Calculated properties

Task: estimate the HSEsol result for NaLiTiF6 (P312) (remark: doubtful: it includes the strain energy of another functional's geometry).
Answer: formation energy referenced to the P-31m phases of Li2TiF6 and Na2TiF6 16.41 meV/atom